Simulation summary

We ran DFT (r2SCAN) on praseodymium oxysulfide (Pr$_{2}$O$_{2}$S) [P-3m1] and found that its net moment is 0.80 μB per atom.
We ran vdW-DF-cx on an Ag$_{Y}^{0}$ center in Ag$_{5}$Y [F-43m] (supercell of 24 atoms, under silver-rich conditions) (remark: doubtful: it includes the strain energy of another functional's geometry) and found that its defect formation energy is 1.33 eV.